First-principles data

AuCaGeLi (space group F-43m, #216) | GGA-PBE | magnetic moment per atom 0.00 Bohr magnetons per atom
SrBeSi2N4 (space group R3) | r²SCAN | magnetic moment per atom 0.00 Bohr magnetons per atom
BiPd3 (space group I4/mmm, #139) | r²SCAN | magnetic moment per atom 0.00 Bohr magnetons per atom
LuO3Sc (space group Ibca, #73) | HSE06 | magnetic moment per atom 0.00 Bohr magnetons per atom
CuHfPt6 (space group Fm-3m, #225) | GGA-PBE | magnetic moment per atom 0.00 Bohr magnetons per atom
CuMgPt2 (space group Fm-3m, #225) | GGA-PBE | magnetic moment per atom 0.00 Bohr magnetons per atom
CuLuSrTe3 (space group Cmcm, #63) | r2SCAN+rVV10 | magnetic moment per atom 0.00 Bohr magnetons per atom
FeLaMnS4 (space group P4/nbm, #125) | r²SCAN | magnetic moment per atom 0.00 Bohr magnetons per atom
HfRuSi (space group Ima2, #46) | r²SCAN | magnetic moment per atom 0.00 Bohr magnetons per atom
Sr2BeH6 (space group Fm-3m) | r2SCANh | magnetic moment per atom 0.00 Bohr magnetons per atom
Br3CrRb (space group Pm-3m, #221) | GGA-PBE | magnetic moment per atom 0.80 Bohr magnetons per atom
CuNa6O6Pd2 (space group C2/m, #12) | r²SCAN (remark: the magnetic order is undecided) | magnetic moment per atom 0.00 Bohr magnetons per atom
Br2NbReS2 (space group Imm2, #44) | r2SCAN+rVV10 | magnetic moment per atom 0.00 Bohr magnetons per atom
CsCa2H5 (space group I4/mcm) | r²SCAN | magnetic moment per atom 0.00 Bohr magnetons per atom
FeO4V (space group F-43m, #216) | HSE06 | magnetic moment per atom 0.00 Bohr magnetons per atom
FOTl (space group P4/nmm, #129) | GGA-PBE | magnetic moment per atom 0.00 Bohr magnetons per atom
CeW4O13 (space group I4/mmm) | r²SCAN (remark: the magnetic order is undecided) | magnetic moment per atom 0.05 Bohr magnetons per atom
CCl2Hf2 (space group P-3m1, #164) | r2SCAN+rVV10 | magnetic moment per atom 0.00 Bohr magnetons per atom
FLiNi3O3 (space group P4/mmm, #123) | r2SCAN+U | magnetic moment per atom 0.00 Bohr magnetons per atom
BLiO2 (space group P4_12_12, #92) | GGA-PBE | magnetic moment per atom 0.00 Bohr magnetons per atom
BrC6Mn2Sb (space group P3m1, #156) | r2SCAN+rVV10 | magnetic moment per atom 0.00 Bohr magnetons per atom
perovskite CoF3Na | GGA-PBE | magnetic moment per atom 0.00 Bohr magnetons per atom
SrO2 (space group I4/mmm) | HSE06 | magnetic moment per atom 0.00 Bohr magnetons per atom
AlLiSi2Sr2 (space group Pnma, #62) | r²SCAN | magnetic moment per atom 0.00 Bohr magnetons per atom
As3Mn4Rb (space group R3m, #160) | r2SCAN+rVV10 | magnetic moment per atom 0.00 Bohr magnetons per atom
ordered Cs1.5Na1.5Sb (space group P-4m2, #115) | r2SCAN+rVV10 | magnetic moment per atom 0.00 Bohr magnetons per atom
BaNi2P4 (space group I4/mmm, #139) | r2SCAN+rVV10 | magnetic moment per atom 0.00 Bohr magnetons per atom
F2PtTh2 (space group P-3m1, #164) | r2SCAN+rVV10 | magnetic moment per atom 0.00 Bohr magnetons per atom
Fe2H6Y (space group F-43m, #216) | r²SCAN | magnetic moment per atom 0.00 Bohr magnetons per atom
LiO2Tb (space group C2/m, #12) | r²SCAN (remark: 4f moments left out) | magnetic moment per atom 0.00 Bohr magnetons per atom
Fe4HfP2 (space group P4_2/mnm, #136) | r²SCAN | magnetic moment per atom 1.31 Bohr magnetons per atom
Br3RbTl (space group C2/m, #12) | r2SCAN+rVV10 | magnetic moment per atom 0.00 Bohr magnetons per atom